Simulation summary

r2SCAN+rVV10 gives potassium strontium nickel germanide (KSr<sub>2</sub>Ni<sub>5</sub>Ge<sub>5</sub>) (space group P4/nmm, tetragonal) (spin polarization neglected) a V/N of 20.0 A^3/atom.
DFT-r2SCAN gives Ba4Mg(CN2)4F2 (space group P21/c) a V/N of 15.1 A^3/atom.
DFT-r2SCAN predicts that LiSc<sub>8</sub>(NH)(NH<sub>2</sub>)<sub>3</sub>F<sub>20</sub> (space group P1, triclinic) has a V/N of 12.0 A^3/atom.
DFT-r2SCAN gives Hf<sub>6</sub>N<sub>2</sub>Po (space group P2<sub>1</sub>2<sub>1</sub>2, orthorhombic) a V/N of 19.2 A^3/atom.
r2SCAN+D4 predicts that tantalum sulfide (Ta<sub>9</sub>S) (space group Amm2, orthorhombic) has a V/N of 17.5 A^3/atom.
DFT-r2SCAN gives LuCuSe2 (space group P2/m) a V/N of 22.3 A^3/atom.
r2SCAN+rVV10 gives ZnInSnN3 (space group C222) a V/N of 14.1 A^3/atom.
r2SCANh gives Zn<sub>15</sub>Sn(CN<sub>2</sub>)<sub>16</sub> (space group C2, monoclinic) a V/N of 13.2 A^3/atom.